| compound | space group | case | method | remark | result |
|---|---|---|---|---|---|
| C(ads) on Ru(10$\bar{1}$5) | - | - | rev-vdW-DF2 | - | net atoms-in-molecules (AIM) charge of the adsorbate -0.73 e; ΔΦ upon adsorption (1 adsorbate per 1.35 nm²) 0.06 eV; highest adsorbate normal-mode frequency (harmonic approximation) 511 cm^-1 |
| isolated neutral Ru–Cd atom pair | - | lowest state found, impact parameter b = 0, vs. E$_{cm}$ | scalar-relativistic MP2 | not checked against measurements | minimum internuclear distance at a collision energy of 1000 eV 0.700 Å; minimum internuclear distance at a collision energy of 3000 eV 0.502 Å |
| HfO$_{2}$ | Pca2$_{1}$, no. 29 | C$_{\mathrm{O}}$–C$_{\mathrm{O}}$ pair, ground-state configuration in each charge state | HSE06 | the supercell may bias an open shell's anisotropy; not checked against measurements | lowest diagonal component of the elastic dipole tensor in its principal axes, for charge state +1 and a Fermi level at the valence band edge (positive if it swells the crystal) -3.0 eV; middle eigenvalue of the elastic dipole tensor, charge state +1, E$_{F}$ at the valence band maximum (positive for lattice expansion) 11.1 eV; elastic dipole tensor, max. principal value (q = +1, E$_{F}$ at VBM, > 0 for expansion) 23.2 eV |
| hexagonal wurtzite AlN containing yttrium on 25% of cation sites, arranged as whole columns along [0001] | - | relaxed lattice, Al$_{36}$Y$_{12}$N$_{48}$ simulation cell | r2SCAN+rVV10 | - | calculated density 3.933 g/cc; effective polar phonon frequency perpendicular to the c axis 560 cm^-1; effective polar phonon frequency along c 483 cm^-1 |
| Fe | Im$\bar{3}$m, no. 229 | (110) cleavage with Pd replacing Fe atoms at the fracture plane, 4.55 Pd atoms/nm² (1 per 4 primitive surface cells), charge-neutral supercell, cleaved between atomic layers 1.97 Å apart | PBEsol | - | largest local moment μ$_{max}$ for a cleavage gap opened by 2.2 Å without relaxation 2.75 Bohr magnetons; largest local moment μ$_{max}$ in the unrelaxed, widely separated halves 2.72 Bohr magnetons |
| reaction Mo((CH3)3CN)2* → Mo(CH3C(CH2)(CH3)N)((CH3)3CN)* + H* on Mo(110) | - | - | harmonic transition-state theory on rev-vdW-DF2 | this method missed its lab check on barriers; a ligand is bound by another atom than usual | log10 of the forward rate coefficient in s⁻¹ at 200 °C 7.2; log10 of the forward rate coefficient in s⁻¹ at 300 °C 8.1; log10 of the forward rate coefficient in s⁻¹ at 400 °C 8.8; log10 of the site-normalized backward rate constant in s⁻¹ at unit coverages, 300 °C 1.4 |
| pristine W(110) | - | reaction IiPr → C9H15N2* + H* (by C-H scission; IiPr = 1,3-diisopropylimidazol-2-ylidene), in-plane cell area 1.13 nm² | r2SCAN+rVV10 | - | C–H separation at the saddle point for the bond that breaks 1.46 Å; lower bound on the magnitude of the imaginary vibrational frequency at the transition state 1116 cm^-1; ZPE(TS) − ZPE(separated reactants) -0.21 eV |
| HCOOH* → HCO* + OH* on CO/Rh(111) (CO precoverage = 6.0 nm⁻²) | - | slab cell with a surface area of 1.01 nm² | harmonic transition-state theory on RPBE//rev-vdW-DF2 | the barrier may be too high, as the path starts above the reactants' lowest state; any barrier to entering the layer is left out | log10(reaction probability per collision from the gas) at 300 °C, site blocking by the layer ignored -12.0 |
| gas-phase dissociative ionization e⁻ + HNsBu2 → CH3CH2CHNHCH(CH3)CH2CH3 + CH3⁺ + 2 e⁻ | - | parent molecule: di-sec-butylamine | r2SCAN-D4//ωB97X-D3(BJ) | - | 0 K thermochemical limit for the reaction 13.17 eV |
| InGaZnO4 (R3m) with Hf on 11.1% of the Ga sites (1.4×10²¹ cm⁻³) | - | crystal with Ga and Zn in separate layers, periodic array of neutral dopants, at the undoped r2SCAN lattice, no spin-orbit coupling | LAK on r2SCAN geometries | not checked against measurements | ε$_{F}$ − ε$_{c}$ for rigid undoped-host bands at matched electron concentration 1.309 eV; D(E$_{F}$) for rigid bands of the pure host at matched electron density 2.1e+21 per eV per cm³ |
| amorphous InGaZnO_x (In/Ga/Zn molar ratio 3/2/1) | - | O vacancy (charge +1; the missing O was bonded to 1 In and 2 Ga; nearest metals Ga at 1.8 Å, Ga at 2.1 Å, In at 2.6 Å, Ga at 3.3 Å and Zn at 3.6 Å) | HSE06 on r2SCAN geometries | not checked against measurements; a learned potential made the glass; it may ionize in a larger cell; this form is never the stable one in HSE06 | rms width of the whole ESR spectrum from In, Ga and H hyperfine coupling 72.1 mT; RMS field spread σ$_{B}$ of the whole In, Ga and H EPR hyperfine pattern about its center of gravity (largest single-nucleus contribution excluded) 25.9 mT; spin-density participation ratio normalised to a cell of about 170 atoms 0.038 |
| gas-phase dissociative electron attachment e⁻ + Ru(MeCp)(NH2) → Ru(MeCp)⁻ + NH2 | - | - | PBE0-D3(BJ)//ωB97X-D3(BJ) | not checked against measurements; a ground state's spin is unsure | 0 K thermochemical limit for the reaction 3.42 eV |